DFT results

When Ta replacing Ga in zinc-blende GaP (F-43m) (charge 0, spin 1, about Td symmetry, nucleus: Ta with 4 P at 2.42 to 2.43 Å, part of the defect and with the most spin) is calculated with DFT-HSE06 (remark: transition-metal guests' couplings missed their lab check; much of the isotropic part may be the PAW potential's error; the PAW potential made test molecules' isotropic parts too large; the orbital term is left out, and may be large; the isotropic part lacks core polarization; in a test radical the isotropic part was over 25% off the all-electron value), the isotropic ¹⁸¹Ta hyperfine coupling a is -145 MHz.